First-principles data

NbVSn$_{4}$ [No. 140] / r²SCAN + spin-orbit coupling / local orbital moment on Nb for spin quantisation along the c axis: -0.065 Bohr magnetons / local orbital moment on Sn for spin quantisation along the c axis: -0.002 Bohr magnetons / local orbital moment on Sn for spin quantisation along the a axis: -0.002 Bohr magnetons
Rb2IrCl4F2 [No. 12] / r²SCAN+rVV10 / abs(m$_{spin}$) on Ir (SOC): 0.02 Bohr magnetons / total spin magnetic moment with spin-orbit coupling: 0.06 μB per formula unit
SrSn3Se4 [Pm] / r²SCAN + spin-orbit coupling (remark: The undoped crystal's own electrons and holes change the coefficient by 10 μV/K or more up to 10¹⁸ per cm³ at 900 K, and the second set's often at heavier doping and lower temperature too. Those values hang on the gap, and on giving electrons and holes the same relaxation time. r2SCAN usually makes a gap too narrow. HSE06 gives these bands a gap of 0.83 eV) / n$_{i}$(300 K): 9.9e+12 per cm³
Bi$_{3}$IrS$_{6}$ [No. 11], 193Ir Mössbauer resonance / r²SCAN+rVV10 / Ir Mössbauer ΔE$_{Q}$: -1.98 mm/s / Ir-site V$_{zz}$: -12.2 ×10²¹ V/m² / EFG asymmetry parameter η at the Ir site: 0.59
Cu$_{2}$ZnIn$_{2}$S$_{5}$ [No. 8], V$_{\mathrm{Zn}}$ / HSE06 hybrid DFT (remark: further charges may be stable) / (-/2-) defect level above the top of the valence band: 0.57 eV / (-/2-) defect level below the bottom of the conduction band: 0.58 eV
MoPt2-type CrNi$_{2}$ / r²SCAN + spin-orbit coupling / local orbital moment on Cr for spin quantisation along the a axis: 0.009 Bohr magnetons / orbital moment μ$_{L}$ of Cr for b-axis magnetisation: -0.001 Bohr magnetons
CuS(0001)/AlInN$_{2}$(010) [wurtzite (10-10)] / r²SCAN+rVV10 / minimum atom–atom distance between film and substrate: 2.01 angstrom / interface dipole potential step ΔV: 0.85 eV
2D heterostructure Bi$_{2}$Te$_{2}$Se/WS$_{2}$ / r²SCAN+rVV10 with HSE06 band edges (remark: this method failed a lab check: barrier for holes) / VBO (WS$_{2}$ relative to Bi$_{2}$Te$_{2}$Se): -0.242 eV
Mg3ZrIr4 [P4/mmm], 193Ir Mössbauer spectrum / r2SCAN meta-GGA / Ir Mössbauer ΔE$_{Q}$: -0.83 mm/s / Ir-site V$_{zz}$: -4.83 ×10²¹ V/m² / EFG asymmetry parameter η at the Ir site: 0.86
Li$_{3}$Mg$_{2}$IrO$_{6}$ [No. 12] / r2SCAN meta-GGA / magnitude of C$_{Q}$(Ir): 456 MHz / highest NQR transition frequency for Ir: 228 MHz
ZrRu$_{4}$Zn$_{2}$Ge [No. 123] / r²SCAN + spin-orbit coupling / MAE per unit volume: -0.072 MJ/m³ / magneto-crystalline anisotropy energy E$_{MCA}$: -0.013 meV per magnetic atom
melt-quenched amorphous Si$_{88}$C$_{12}$ (2.257 g/cc) / r²SCAN+rVV10 (remark: a learned potential made the glass) / average coordination number Z: 3.930
Sn$_{2}$TaS$_{2}$ [No. 194] / r²SCAN+rVV10 / light transmittance τ$_{v}$ of a 10 nm layer: 27 %
Sc$_{2}$Mn$_{3}$Si$_{5}$ [No. 72] / r²SCAN + spin-orbit coupling / local orbital moment on Sc for spin quantisation along the a axis: 0.000 Bohr magnetons / orbital moment μ$_{L}$ of Sc for b-axis magnetisation: -0.002 Bohr magnetons
Ni$_{5}$Pt$_{2}$Cu$_{2}$ [No. 12] / r²SCAN + spin-orbit coupling / μ$_{orb}$ of Pt (spins ∥ [0.62 0 1]): 0.086 Bohr magnetons / μ$_{orb}$ of Cu (spins ∥ [0.62 0 1]): -0.004 Bohr magnetons / μ$_{orb}$ of Pt (spins ∥ [−0.40 0 1]): 0.107 Bohr magnetons / μ$_{orb}$ of Cu (spins ∥ [−0.40 0 1]): -0.001 Bohr magnetons
Hf$_{2}$AuZn$_{2}$ [No. 127], 197Au Mössbauer resonance / r2SCAN meta-GGA / Au Mössbauer ΔE$_{Q}$: 1.68 mm/s / Au-site V$_{zz}$: 15.9 ×10²¹ V/m² / EFG asymmetry parameter η at the Au site: 0.00
RbCuO [No. 139], holes in the valence band / HSE06 + spin-orbit coupling (remark: The holes are so heavy that they may hop rather than move in bands, which the calculation assumes) / S (900 K, doping 1e+18 cm⁻³): 816 μV K⁻¹ / S (900 K, doping 1e+19 cm⁻³): 618 μV K⁻¹ / S (900 K, doping 1e+20 cm⁻³): 419 μV K⁻¹ / S (900 K, doping 1e+21 cm⁻³): 219 μV K⁻¹
SiSn (Sn content 12.5%)/SiGe (Ge content 96.875%) heterostructure grown on Ge(001) / HSE06 + spin-orbit coupling (remark: the electron barrier from the first layer into the second missed its lab check) / VBO (Si$_{0.875}$Sn$_{0.125}$ relative to Si$_{0.03125}$Ge$_{0.96875}$): -0.444 eV / calculated band gap of Si$_{0.875}$Sn$_{0.125}$: 0.733 eV
Cs$_{3}$K$_{2}$AuBi$_{2}$ [No. 166] / r²SCAN+rVV10 / magnitude of C$_{Q}$(Au): 609 MHz / highest NQR transition frequency for Au: 304 MHz
Co$_{2}$AuGe$_{4}$ [No. 166] / r2SCAN meta-GGA / magnitude of C$_{Q}$(Au): 432 MHz / highest NQR transition frequency for Au: 216 MHz
Mg(OH)F (magnesium hydroxyfluoride) [No. 62], calculated at 300 K / r2SCAN meta-GGA / lattice thermal conductivity (κ$_{l}$) along [100]: 9.8 W/(m·K) / b-axis lattice thermal conductivity: 20 W/(m·K) / κ$_{L}$ along c: 7.8 W/(m·K)
Y$_{5}$Ir$_{2}$Sn [No. 140], 193Ir Mössbauer resonance / r2SCAN meta-GGA / δ(Ir) relative to metallic Ir: 2.37 mm/s / Ir Mössbauer ΔE$_{Q}$: -2.11 mm/s / Ir-site V$_{zz}$: -13.4 ×10²¹ V/m² / EFG asymmetry parameter η at the Ir site: 0.37
HgCd(SeCN)$_{4}$ [No. 82] / r2SCAN meta-GGA / C-site V$_{zz}$: -3.85 ×10²¹ V/m²
Rb$_{3}$IrO$_{4}$ [No. 139], 193Ir Mössbauer resonance / r2SCAN meta-GGA / Ir Mössbauer ΔE$_{Q}$: 4.13 mm/s / Ir-site V$_{zz}$: 26.8 ×10²¹ V/m² / EFG asymmetry parameter η at the Ir site: 0.00
BaAu$_{4}$Bi$_{4}$ [No. 137], 197Au Mössbauer resonance / r²SCAN+rVV10 / Au Mössbauer ΔE$_{Q}$: -1.25 mm/s / Au-site V$_{zz}$: -11.7 ×10²¹ V/m² / EFG asymmetry parameter η at the Au site: 0.27
Sc$_{2}$VNi$_{9}$ [No. 123] / r²SCAN + spin-orbit coupling / MAE per unit volume: 0.028 MJ/m³ / magneto-crystalline anisotropy energy E$_{MCA}$: 0.013 meV per magnetic atom
Fe$_{2}$CoGaC [No. 12] / r²SCAN + spin-orbit coupling / MAE per unit volume: 0.83 MJ/m³ / magneto-crystalline anisotropy energy E$_{MCA}$: 0.095 meV per magnetic atom
TiPd$_{6}$Pt [No. 123] / r2SCAN meta-GGA / Pt-site V$_{zz}$: -3.64 ×10²¹ V/m² / EFG asymmetry parameter η at the Pt site: 0.00
melt-quenched amorphous Sb$_{24}$Se$_{76}$ (at.%) / r2SCAN meta-GGA / zero-frequency dielectric constant: 14.204
La4SbAs2 [Cmcm] / r²SCAN+rVV10 / Drude plasma energy ħΩ_p: 1.83 eV / rms electron group velocity at E$_{F}$: 2.53 ×10⁵ m/s / bulk resistivity × electron mean free path: 39.3 ×10⁻¹⁶ Ω m² / min. plasma freq.: 1.17 eV / largest principal value of ω$_{p}$: 2.25 eV / best-axis ρλ: 26.1 ×10⁻¹⁶ Ω m²
MnSeO4·H2O [C2/c], at 300 K / r²SCAN+U / intragranular κ$_{lat}$ along the a axis (grain size 100 nm): 2.5 W/(m·K) / lattice thermal conductivity along the b axis within a single 100 nm grain: 2.1 W/(m·K) / lattice thermal conductivity along the c axis within a single 100 nm grain: 2.2 W/(m·K)
Mn (manganese) [No. 194] / r²SCAN + spin-orbit coupling / MAE per unit volume: -0.49 MJ/m³ / magneto-crystalline anisotropy energy E$_{MCA}$: -0.041 meV per magnetic atom